At the PBEsol level, W2MoGe6 in C222 shows a formation energy from the elements of -0.03 eV/atom.

According to SevenNet-l3i5+D3(BJ) (machine-learned potential), In2GaAlSb4 in Cm has a formation energy from the elements of -0.06 eV/atom.

At the r2SCAN level, AgHF2 in R-3m shows a formation energy from the elements of -1.40 eV/atom.

According to LDA, MgCdZnO3 in Cmc21 (remark: doubtful: it includes the strain energy of another functional's geometry) has a formation energy from the elements of -1.89 eV/atom.

At the r2SCAN level, MoPO5 in P4/n shows a formation energy from the elements of -2.29 eV/atom.

At the PET-OMAD-S (machine-learned potential) level, La2Ru6SiGe3 in P-6m2 shows a formation energy from the elements of -0.47 eV/atom.

According to PBEsol, a two-dimensional (2D) nanosheet of ordered InTe0.5S0.5 has a formation energy from the elements of -0.39 eV/atom.

According to LDA, MoGeSi in Fdd2 (remark: doubtful: it includes the strain energy of another functional's geometry) has a formation energy from the elements of -0.29 eV/atom.

According to optB88-vdW, a two-dimensional (2D) nanosheet of InGaSeTe in Cm (layer number N = 1) has a formation energy from the elements of -0.34 eV/atom.

According to PBEsol, spinel MnIn2O4 (remark: not the ground state) has a formation energy from the elements of -1.51 eV/atom.

At the PET-OMat-S (machine-learned potential) level, RhPt in R-3m shows a formation energy from the elements of -0.01 eV/atom.

According to PBE+D3(BJ), Hf3ZrTe5Se3 in Cm has a formation energy from the elements of -1.01 eV/atom.

According to PBEsol, HfZr5N6 in P-6m2 has a formation energy from the elements of -1.93 eV/atom.

According to WC, PdNiSi2 in P21 (remark: doubtful: it includes the strain energy of another functional's geometry) has a formation energy from the elements of -0.39 eV/atom.

According to r2SCAN, In5Al2P6As in Imm2 has a formation energy from the elements of -0.46 eV/atom.

At the PET-OMAD-S (machine-learned potential) level, Hf6S6Te5Se in P31m (remark: doubtful: it includes the strain energy of another functional's geometry) shows a formation energy from the elements of -1.24 eV/atom.

At the PET-OMAD-S+D3(BJ) (machine-learned potential) level, WMoS4 in C2/m shows a formation energy from the elements of -1.06 eV/atom.

According to PET-MAD-S 1.6 (machine-learned potential), ordered PtGe0.375Si0.625 in Cm has a formation energy from the elements of -0.60 eV/atom.

At the PBE level, WPdSi in Pnma shows a formation energy from the elements of -0.20 eV/atom.

At the PBEsol level, TaNbN in P3m1 shows a formation energy from the elements of -0.95 eV/atom.

According to LAK, MgCd4HgSe6 in Cm (remark: doubtful: it includes the strain energy of another functional's geometry) has a formation energy from the elements of -0.79 eV/atom.

At the vdW-DF-cx level, SrLaCuO4 in I4mm (remark: doubtful: it includes the strain energy of another functional's geometry) shows a formation energy from the elements of -2.51 eV/atom.

According to PBE+D3(BJ), a two-dimensional (2D) nanosheet of SnSb2Se2Te2 in R3m (layer number N = 1) has a formation energy from the elements of -0.18 eV/atom.

According to SevenNet-l3i5 (machine-learned potential), a two-dimensional (2D) nanosheet of NbWS3Se in Cm (layer number N = 1) (remark: doubtful: it includes the strain energy of another functional's geometry) has a formation energy from the elements of -0.86 eV/atom.